Calculated properties

We ran harmonic transition-state theory on optB88-vdW//rev-vdW-DF2 on the surface reaction RuO₄_ads → RuO₃_ads + O_ads on Ru(0001) with 5.9 × 10¹⁴ cm⁻² of preadsorbed CH₃ (surface cell area 1.02 nm²) (remark: the same calculation in rev-vdW-DF2 missed its lab check on clean surfaces' barriers; any barrier to entering the layer is left out; may be too fast, as any rise to the separated fragments isn't counted) and found that its log10 of the probability of reaction per impinging gas molecule at 300 °C, provided the layer does not block it is 0.0.
When H₂O* dissociation into OH* + H* on the Mo(110) surface at an acac coverage of 2.3 nm⁻² (1.75 nm² cell, acac: acetylacetonate) is calculated with harmonic transition-state theory on r²SCAN+rVV10//rev-vdW-DF2 (remark: the same calculation in rev-vdW-DF2 missed its lab check on clean surfaces' barriers; the layer has a lower arrangement that the search missed; the barrier may be too high, as the path starts above the reactants' lowest state; any barrier to entering the layer is left out), the log10 of the probability of reaction per impinging gas molecule at 300 °C, provided the layer does not block it is 0.0.